[rev-vdW-DF2] CH3CCH2 adsorbed on N/Ti-terminated TiN(100): smallest bond length between C of the adsorbate and Ti of the surface = 2.18 Å, length of the longest C-H bond within the adsorbed species = 1.11 Å, longest carbon-carbon bond length in the adsorbate = 1.51 Å